| Compound | Space group | System | Method | Remark | Minimum principal value of the onsite force-constant tensor Φ_ii of the chlorine atom [eV/Å²] | Intermediate principal value of the onsite force-constant tensor Φ_ii of the chlorine atom [eV/Å²] | on-site spring constant k_max of chlorine in the direction of greatest stiffness [eV/Å²] |
|---|---|---|---|---|---|---|---|
| 4H-SiC | P63mc | Cl on C's site, 4H polytype, hexagonal (h) C site, neutral, 1 unpaired electron | DFT (PBEsol) | from a small supercell, whose images affect the defect strongly | 6.7 | 9.8 | 10.8 |